amorphous In-Ga-Zn oxide (In:Ga:Zn = 1:3:6), Ga atom (bonded to 4 O at 1.81 to 1.90 Å), defect-free, quenched sample 5; LAK on r²SCAN geometries (remark: such values missed their lab check; a learned potential made the glass); quadrupole coupling C_Q of ⁷¹Ga: -10.3 MHz
ordered Hf<sub>0.5</sub>Zr<sub>0.5</sub>O<sub>2</sub> (P2<sub>1</sub>), Pd at an interstitial site (Pd<sub>i</sub>), an ordered alloy, with the pure elements as reservoirs; HSE06 hybrid DFT (remark: a lower state may be missing; a hybrid suits this metal reservoir poorly; not checked against measurements); formation energy with Fermi level in mid gap: 5.07 eV; most stable charge with Fermi level in mid gap: 1 e; formation energy with Fermi level at valence band top (charge +4): -2.68 eV; formation energy with Fermi level at valence band top (charge +2): -0.32 eV; formation energy with Fermi level at valence band top (charge +1): 2.20 eV; formation energy with Fermi level at valence band top (charge 0): 5.13 eV
hydroxylated m-ZrO<sub>2</sub>(-111) with 4.5 bridging OH/nm², band of the O-H stretch of hydrogen-bonded OH bonded to two Zr (one mode per cell) at the reacting site before the step O-HfCl3* + H2O → O-HfCl2(OH)* + HCl (earlier: HfCl4 binds at O-H and loses Cl as HCl), 1.3 nm² cell; r²SCAN+rVV10 (remark: such values missed their lab check in r2SCAN+rVV10; rough for a hydrogen-bonded group); anharmonic wavenumber (Morse estimate): 3422 cm-1
bilayer of GaSe-type Ga2SSe (Se-Ga-Ga-S from the bottom) on GaS in AbbA AccA stacking, sites lettered from the bottom, anions in capitals, strained to a common lattice; optB86b-vdW (remark: not checked against measurements); electrostatic potential step (vacuum above minus below): -271.4 mV